Computed values

Mg-Y-Lu-Ni compound MgYLuNi$_{9}$ [R3m] by r2SCAN meta-GGA => volume 13.4 Å³ per atom
Ta-W-Mo compound Ta$_{3}$WMo$_{2}$ [P4/mmm] by EAM (force field) => bulk modulus 225 GPa
Ag-Sn-Bi compound AgSn$_{2}$Bi [Cmcm], (001) surface, 12.8 Å thick layer by DFT-LDA (remark: doubtful) => density of states within about 0.2 eV of the Fermi level 0.558 states/eV per atom
Ba$_{2}$AlTe$_{4}$ (barium aluminum telluride) [P2$_{1}$/m], neutral missing Te atom (site 3 of 3), 28-atom supercell, referenced to the pure elements by DFT-LDA (remark: doubtful: it includes the strain energy of another functional's geometry) => formation energy 1.17 eV
SrMgHfPt2 [I-4m2], (100) surface, 6.5 Å film by r2SCAN meta-GGA => surface energy 1.20 J/m²
Sc4SbTe3S [Cm] by r2SCAN meta-GGA => formation energy -1.51 eV per atom
Po$_{2}$Bi$_{2}$S [R-3m], 2D form, 2L by r2SCAN+rVV10 => electron affinity 4.37 eV
MgCdS2 [R3m], (11-20) surface, 8.1 Å film by r2SCAN+D3(BJ)-ATM => theoretical band gap 2.78 eV
Cs$_{2}$BaZnCdS$_{4}$ [Cm] by r2SCAN meta-GGA => formation energy -1.41 eV per atom
MgZnIn2Si2N6 [P1] by r2SCAN meta-GGA => volume 12.0 Å³ per atom
Hf$_{4}$VC$_{5}$ (hafnium vanadium carbide) [I4/mmm], (110) surface, 9.1 Å thick layer by GGA-PBEsol => density of states within about 0.2 eV of the Fermi level 0.246 states/eV per atom
Sr2IrCuO6 [I4/m], (100) surface, 5.3 Å film by GGA-PBEsol (remark: not the ground state) => surface energy 0.90 J/m²
LaMn$_{2}$GeSi [I4mm], (100) surface, 8.0 Å thick layer by HSE06 hybrid DFT => theoretical band gap 0.00 eV
CdHg$_{2}$SeTe$_{2}$ [Cmc2$_{1}$], (010) surface, 7.8 Å thick layer by GGA-PBEsol => surface energy 0.18 J/m²
TlHgInBr3Cl3 [P1] by HSE06 hybrid DFT (remark: doubtful: it includes the strain energy of another functional's geometry) => energy of mixing from TlHgInCl6 and TlHgInBr6 in the P312 structure -7.693 meV/atom
ordered Ba$_{0.5}$Sr$_{0.5}$F, (11-20) slab, around 9 Å in thickness, indices relative to the ordered structure's axes, outermost Ba exchanged for Ra by HSE06 hybrid DFT => theoretical band gap 0.00 eV